PBE gives cobalt ferrite (space group No. 227) (+1.5% biaxial strain in the (001) plane) a net magnetic moment μ of 0.71 Bohr magnetons per atom. Experimentally, unstrained CoFe2O4 (spinel, Fd-3m) has a saturation moment per atom of 0.529 μB.

PET-MAD-S 1.6 (machine-learned potential) predicts that 21R-silicon carbide has an E_f of 0.47 eV per atom. Measurements on SiC (phase not stated) find a formation enthalpy of -65.3 kJ/mol (298 K).

MS2 gives HfIr₂NiSi₄ (space group No. 6) a theoretical E_gap of 0.00 eV.

PET-OMat-S (machine-learned potential) gives Y₂Zn₁₇ (space group No. 166) (+2.4% uniaxial strain along [0001], other dimensions held) an E(ε) − E(0) of 3.925 meV/atom and a uniaxial tensile stress (negative in compression) of 3.122 GPa.

PBEsol gives KBiSn2O6 (space group Amm2) a theoretical E_gap of 1.26 eV.

r²SCAN gives TaNbWC₃ (space group No. 156) an E_f of -0.40 eV per atom.

PBEsol gives Ga₃NPAs (space group No. 156) a lowest optical-branch frequency at the BZ center (negative for an imaginary mode) of 58.06 cm⁻¹.

PBEsol predicts that CoCu₃ (space group No. 65) (+3% biaxial strain in the (001) plane, other dimensions held) has a largest local magnetic moment (spin contribution) of 1.422 μB, an E(ε) − E(0) of 22.95 meV/atom and a half-trace of the in-plane stress tensor (compression negative) of 10.49 GPa.

PBEsol predicts that Ba₄HfZrTi₂O₁₂ (space group No. 139) (-0.5% biaxial strain in the (001) plane) has a directional harmonic mean hole mass ⟨1/mh*⟩⁻¹ of 1.160 m_e, an E(ε) − E(0) of 0.893 meV/atom and a half-trace of the in-plane stress tensor (compression negative) of -1.884 GPa.

PBEsol gives Pr₂NiTiO₆ (space group No. 225) (at 12 GPa) (remark: doubtful) a net magnetic moment μ of 0.44 Bohr magnetons per atom.

revPBE+D3(BJ) gives InGa2AlO6 (space group R3) a mean atomic volume of 10.2 A^3/atom.

HSE06 gives a sheet of CdH2O2 a theoretical min. direct gap of 3.789 eV.